Simulation summary

Crystal; System; Method; Remark; Result
clean Cu(100) surface; reaction aniline → NHPh* + H* (by N-H scission), in-plane cell area 1.01 nm², pressure of the gas 10 Pa; transition-state theory on optB88-vdW//r2SCAN+rVV10; r2SCAN+rVV10 missed its lab check on sticking probabilities; "Arrhenius activation energy referenced to the adsorbed state at 250 °C 1.01 eV; log10 of the rate constant from the adsorbed state in s⁻¹ at 250 °C 3.2; log10 of the reverse rate constant in s⁻¹ at 250 °C 5.2; log10 of the reaction probability per surface collision at 250 °C -6.3"
Si(100)-2×1:H, with a single H on every dimer atom; reaction pyridine → C5H5N* (in which the surface's Si-Si bond parts), in-plane cell area 1.18 nm², pressure of the gas 10 Pa; transition-state theory on rev-vdW-DF2//r2SCAN+rVV10; this method missed its lab check on sticking probabilities; "Arrhenius activation energy referenced to the adsorbed state at 250 °C 0.81 eV; log10 of the rate constant from the adsorbed state in s⁻¹ at 250 °C 3.7; log10 of the reverse rate constant in s⁻¹ at 250 °C 7.1; log10(forward TOF / s⁻¹) at 250 °C, without the back reaction -6.0"
TiN(111), with a full layer of O in the places of the next N, and H on one O in three; reaction O-H* + RuCp2 → O-Ru(C5H5)* + CpH (RuCp2 = bis(cyclopentadienyl)ruthenium), 0.93 nm² cell, gas at 10 Pa; transition-state theory on r2SCAN+rVV10; "this method missed its lab check on sticking probabilities; the path was followed in a higher electronic state"; "Arrhenius activation energy referenced to the adsorbed state at 250 °C 2.36 eV; log10(A / s⁻¹) for the reaction from the adsorbed state at 250 °C 13.0; log10 of the rate constant from the adsorbed state in s⁻¹ at 250 °C -9.7; log10 of the reverse rate constant in s⁻¹ at 250 °C 9.2; log10 of the reaction probability per surface collision at 250 °C -18.2"
a-Al2O3 slab with 7.2 surface OH per nm²; "reaction Mo(MeCp)(CO)2(NO) → Mo(MeCp)(CO)(NO)* + CO (Mo(MeCp)(CO)2(NO) = dicarbonyl(methylcyclopentadienyl)(nitrosyl)molybdenum) at a full inhibitor layer of (dimethylamino)trimethylsilane (bound by SiMe3(NMe2) + H* → SiC3H9* + C2H7N; 2.7 per nm²), less one molecule per cell,, in-plane cell area 1.11 nm², pressure of the gas 10 Pa"; transition-state theory on optB88-vdW//r2SCAN+rVV10; "not checked against measurements; from a constrained structure, not a true saddle; one patch of a glass that a learned potential made; the slab has a lower form; the true top may be higher; with estimated vibrations"; "Arrhenius activation energy referenced to the adsorbed state at 250 °C 0.78 eV; log10 of the rate constant from the adsorbed state in s⁻¹ at 250 °C 5.6; log10 of the reverse rate constant in s⁻¹ at 250 °C 5.7; log10 of the reaction probability per surface collision at 250 °C -4.6"
hydroxylated ZrO2(-111) in the monoclinic phase, with 4.5 bridging OH/nm²; reaction Ru(chd)(CO)3 → Ru(chd)(CO)2* + CO (Ru(chd)(CO)3 = tricarbonyl(1,3-cyclohexadiene)ruthenium), in-plane cell area 1.33 nm², pressure of the gas 10 Pa; transition-state theory on r2SCAN+rVV10; this method missed its lab check on sticking probabilities; "Arrhenius activation energy referenced to the adsorbed state at 250 °C 1.30 eV; log10(A / s⁻¹) for the reaction from the adsorbed state at 250 °C 12.8; log10 of the rate constant from the adsorbed state in s⁻¹ at 250 °C 0.2; log10 of the reverse rate constant in s⁻¹ at 250 °C 7.6; log10 of the reaction probability per surface collision at 250 °C -10.6"
clean Mo(110) surface; "reaction MoO2Cl2 → MoOCl2* + O* at a full inhibitor layer of butanoic acid (bound by nPrCOOH → C4H7O* + O* + ½ H2; 3.9 per nm²), in-plane cell area 1.54 nm², pressure of the gas 10 Pa"; transition-state theory on r2SCAN+rVV10; "not checked against measurements; a lower path may exist; from a constrained structure, not a true saddle; the inhibitors move aside, over an unknown barrier; the rate leaves out the wait in a deeper state, so may be far too fast; the top may be a constrained point on the way into the layer; with estimated vibrations"; "Arrhenius activation energy referenced to the adsorbed state at 400 °C 1.15 eV; log10(A / s⁻¹) for the reaction from the adsorbed state at 400 °C 13.9; log10 of the rate constant from the adsorbed state in s⁻¹ at 400 °C 5.3; log10 of the reverse rate constant in s⁻¹ at 400 °C -3.8; log10 of the reaction probability per surface collision at 400 °C -3.1"
amorphous Si3N4 with 4.3×10¹⁴ cm⁻² NH2 and 4.3×10¹⁴ cm⁻² NH; "reaction [C2H2N3]* + HfCl4 → Cl* + [C2H2N3]HfCl3 at a full inhibitor layer of 1,2,4-triazole (bound by triazole + NH2* → C2H2N3* + NH3; 3.4 per nm²), less one molecule per cell,, in-plane cell area 1.16 nm², pressure of the gas 10 Pa"; transition-state theory on rev-vdW-DF2//r2SCAN+rVV10; "not checked against measurements; from a constrained structure, not a true saddle; its edge-sharing tetrahedra may be unusually reactive; one patch of a glass that a learned potential made; the slab has a lower form; with estimated vibrations"; "Arrhenius activation energy referenced to the adsorbed state at 250 °C 2.25 eV; log10 of the rate constant from the adsorbed state in s⁻¹ at 250 °C -8.6; log10 of the reverse rate constant in s⁻¹ at 250 °C 3.6; log10 of the reaction probability per surface collision at 250 °C -8.1"
4H-SiC(0001), with one H on each top Si atom; reaction Si-H* + MoO2Cl2 → Si-(MoO2Cl2·H)*, 0.98 nm² cell, gas at 10 Pa; transition-state theory on r2SCAN+rVV10; "this method missed its lab check on sticking probabilities; on the hexagonally stacked one of this polytype's two terraces"; "Arrhenius activation energy referenced to the adsorbed state at 250 °C 1.08 eV; log10(A / s⁻¹) for the reaction from the adsorbed state at 250 °C 11.6; log10 of the rate constant from the adsorbed state in s⁻¹ at 250 °C 1.2; log10 of the reverse rate constant in s⁻¹ at 250 °C -2.4; log10(forward TOF / s⁻¹) at 250 °C, without the back reaction -9.1"
amorphous WO3 with 4.1 OH per nm² (a model of tungsten's native oxide); reaction O-H* + butanal → O-(butanal·H)*, 1.46 nm² cell, gas at 10 Pa; transition-state theory on r2SCAN+rVV10; "this method missed its lab check on sticking probabilities; one patch of a glass that a learned potential made"; "Arrhenius activation energy referenced to the adsorbed state at 250 °C 0.50 eV; log10(A / s⁻¹) for the reaction from the adsorbed state at 250 °C 11.7; log10 of the rate constant from the adsorbed state in s⁻¹ at 250 °C 6.9; log10 of the reverse rate constant in s⁻¹ at 250 °C 11.8; log10(forward TOF / s⁻¹) at 250 °C, without the back reaction 3.2"
amorphous TiO2 with 4.1 OH per nm²; "reaction O-H* + Hf(NMe2)4 → O-Hf(NMe2)3* + HNMe2 (Hf(NMe2)4 = tetrakis(dimethylamido)hafnium) at a full inhibitor layer of trimethoxy(propyl)silane (bound by Si(nPr)(OMe)3 + H* → SiC5H13O2* + CH4O; 2.0 per nm²), 1.46 nm² cell, gas at 10 Pa"; transition-state theory on r2SCAN+rVV10; "not checked against measurements; from a constrained structure, not a true saddle; one patch of a glass that a learned potential made; other bonds change too; the top may be a constrained point on the way into the layer; with estimated vibrations"; "Arrhenius activation energy referenced to the adsorbed state at 250 °C 0.71 eV; log10(A / s⁻¹) for the reaction from the adsorbed state at 250 °C 9.2; log10 of the rate constant from the adsorbed state in s⁻¹ at 250 °C 2.4; log10 of the reverse rate constant in s⁻¹ at 250 °C 0.4; log10 of the reaction probability per surface collision at 250 °C -9.2"
amorphous SiO2 with 4.1 OH per nm²; "reaction Ru(PhEt)(Et-chd) → Ru(PhEt)* + Et-chd (with further changes of bonds; Ru(PhEt)(Et-chd) = (1-ethyl-1,4-cyclohexadiene)(ethylbenzene)ruthenium), 1.45 nm² cell, gas at 10 Pa"; transition-state theory on optB88-vdW//r2SCAN+rVV10; "r2SCAN+rVV10 missed its lab check on sticking probabilities; a higher saddle may lie on the way; a lower path may exist; one patch of a glass that a learned potential made; other bonds change too; the adsorbed and transition states count from slightly different forms of the surface; the products lie above the transition state; the slab has a lower form"; "Arrhenius activation energy referenced to the adsorbed state at 250 °C 1.38 eV; log10 of the rate constant from the adsorbed state in s⁻¹ at 250 °C -0.6"
a-HfO2 slab with 6.7 surface OH per nm²; "reaction O-H* + Hf(NEtMe)4 → O-Hf(NEtMe)3* + HNEtMe (Hf(NEtMe)4 = tetrakis(ethylmethylamido)hafnium) at a full inhibitor layer of trimethoxy(propyl)silane (bound by Si(nPr)(OMe)3 + H* → SiC5H13O2* + CH4O; 2.5 per nm²), less one molecule per cell,, in-plane cell area 1.19 nm², pressure of the gas 10 Pa"; transition-state theory on optB88-vdW//r2SCAN+rVV10; "not checked against measurements; crowded by its periodic images; one patch of a glass that a learned potential made; with estimated vibrations"; "Arrhenius activation energy referenced to the adsorbed state at 250 °C 1.24 eV; log10 of the rate constant from the adsorbed state in s⁻¹ at 250 °C -1.8"
amorphous MoO3 with 4.1 OH per nm² (a model of molybdenum's native oxide); reaction O-H* + Ru(EtCp)(NC4H4) → O-Ru(EtCp)* + pyrrole (Ru(EtCp)(NC4H4) = (ethylcyclopentadienyl)(pyrrolyl)ruthenium), 1.46 nm² cell, gas at 10 Pa; transition-state theory on optB88-vdW//r2SCAN+rVV10; "r2SCAN+rVV10 missed its lab check on sticking probabilities; an upper limit; from a constrained structure, not a true saddle; one patch of a glass that a learned potential made; with estimated vibrations"; "Arrhenius activation energy referenced to the adsorbed state at 250 °C 0.43 eV; log10 of the rate constant from the adsorbed state in s⁻¹ at 250 °C 8.5; log10 of the reaction probability per surface collision at 250 °C 0.0"
Ge(100)-2×1:H, with a single H on every dimer atom; reaction Ge-H* + GeCl4 → Ge-Cl* + GeHCl3, in-plane cell area 1.28 nm², pressure of the gas 10 Pa; transition-state theory on r2SCAN+rVV10; "this method missed its lab check on sticking probabilities; with estimated vibrations"; "Arrhenius activation energy referenced to the adsorbed state at 250 °C 1.15 eV; log10(A / s⁻¹) for the reaction from the adsorbed state at 250 °C 12.4; log10 of the rate constant from the adsorbed state in s⁻¹ at 250 °C 1.4; log10 of the reverse rate constant in s⁻¹ at 250 °C -0.7; log10 of the reaction probability per surface collision at 250 °C -11.9"
bare Co(0001); "reaction MoO2Cl2 → MoO2Cl* + Cl* at a full inhibitor layer of 3-hexyne (bound by hexyne → C6H9* + ½ H2; 3.4 per nm²), less one molecule per cell,, 1.47 nm² cell, gas at 10 Pa"; transition-state theory on r2SCAN+rVV10; "not checked against measurements; from a constrained structure, not a true saddle; the reference layer relaxed to a lower form; with estimated vibrations"; "Arrhenius activation energy referenced to the adsorbed state at 400 °C 0.02 eV; log10(A / s⁻¹) for the reaction from the adsorbed state at 400 °C 13.2; log10 of the rate constant from the adsorbed state in s⁻¹ at 400 °C 13.1; log10 of the reverse rate constant in s⁻¹ at 400 °C 12.6; log10(forward TOF / s⁻¹) at 400 °C, without the back reaction 4.2"
clean W(110) surface; "reaction Hf(NMe2)4 → C8H23HfN4* + H* (by C-H scission; Hf(NMe2)4 = tetrakis(dimethylamido)hafnium) at a full inhibitor layer of trichloro(propyl)silane (bound by Si(nPr)Cl3 → SiC3H7* + 3 Cl*; 1.3 per nm²), less one molecule per cell,, in-plane cell area 1.48 nm², pressure of the gas 10 Pa"; transition-state theory on optB88-vdW//r2SCAN+rVV10; "not checked against measurements; the inhibitors move aside, over an unknown barrier; with estimated vibrations"; "Arrhenius activation energy referenced to the adsorbed state at 250 °C 0.41 eV; log10 of the rate constant from the adsorbed state in s⁻¹ at 250 °C 9.1; log10 of the reverse rate constant in s⁻¹ at 250 °C 5.1; log10 of the reaction probability per surface collision at 250 °C 0.0"
bare Pt(111); "reaction HfCl4 → HfCl3* + Cl* at a full inhibitor layer of ethanol (bound by EtOH → C2H5O* + ½ H2; 4.2 per nm²), less one molecule per cell,, 1.67 nm² cell, gas at 10 Pa"; transition-state theory on rev-vdW-DF2//r2SCAN+rVV10; "not checked against measurements; a lower path may exist; from a constrained structure, not a true saddle; the inhibitors move aside, over an unknown barrier; with estimated vibrations"; "Arrhenius activation energy referenced to the adsorbed state at 250 °C 0.76 eV; log10 of the rate constant from the adsorbed state in s⁻¹ at 250 °C 5.8; log10 of the reverse rate constant in s⁻¹ at 250 °C 11.8; log10(forward TOF / s⁻¹) at 250 °C, without the back reaction 4.1"
bare Ru(0001); "reaction RuCp2 → C10H9Ru* + H* (by C-H scission; RuCp2 = bis(cyclopentadienyl)ruthenium) at a full inhibitor layer of aniline (bound by aniline → C6H6N* + ½ H2; 1.9 per nm²), less one molecule per cell,, 1.57 nm² cell, gas at 10 Pa"; transition-state theory on rev-vdW-DF2//r2SCAN+rVV10; "not checked against measurements; with estimated vibrations"; "Arrhenius activation energy referenced to the adsorbed state at 250 °C 0.79 eV; log10 of the rate constant from the adsorbed state in s⁻¹ at 250 °C 5.5; log10 of the reverse rate constant in s⁻¹ at 250 °C 8.0; log10 of the reaction probability per surface collision at 250 °C 0.0"
Si0.5Ge0.5(100)-(2×1), with one H on each dimer atom; reaction Si-H* + HfCl4 → Si-Cl* + HfHCl3, 1.22 nm² cell, gas at 10 Pa; transition-state theory on HSE06-D3(BJ)//r2SCAN+rVV10; "r2SCAN+rVV10 missed its lab check on sticking probabilities; one random arrangement of the alloy"; "Arrhenius activation energy referenced to the adsorbed state at 250 °C 1.12 eV; log10 of the rate constant from the adsorbed state in s⁻¹ at 250 °C 1.2; log10 of the reverse rate constant in s⁻¹ at 250 °C 10.9; log10 of the reaction probability per surface collision at 250 °C -9.4"
Cu2O(100) with 5.6 bridging OH/nm² (model of native copper oxide); "reaction HfCl4 → HfCl3* + Cl* at a full inhibitor layer of (dimethylamino)trimethylsilane (bound by SiMe3(NMe2) + H* → SiC3H9* + C2H7N; 2.8 per nm²), in-plane cell area 1.43 nm², pressure of the gas 10 Pa"; transition-state theory on optB88-vdW//r2SCAN+rVV10; "not checked against measurements; with estimated vibrations"; "Arrhenius activation energy referenced to the adsorbed state at 250 °C 1.30 eV; log10 of the rate constant from the adsorbed state in s⁻¹ at 250 °C -1.5; log10 of the reaction probability per surface collision at 250 °C -14.4"
AlN(0001) with 3/4 ML NH2 and 1/4 ML NH3 on the top-layer Al atoms; reaction NH2* + butanal → N=C4H8* + H2O, in-plane cell area 1.00 nm², pressure of the gas 10 Pa; transition-state theory on rev-vdW-DF2//r2SCAN+rVV10; "this method missed its lab check on sticking probabilities; a higher saddle may lie on the way; a lower path may exist; a lower, reacted state exists; other bonds change too; the polar slab has an unscreened field; with estimated vibrations"; "Arrhenius activation energy referenced to the adsorbed state at 250 °C 1.94 eV; log10 of the rate constant from the adsorbed state in s⁻¹ at 250 °C -8.0; log10 of the reverse rate constant in s⁻¹ at 250 °C -2.7; log10 of the reaction probability per surface collision at 250 °C -21.4"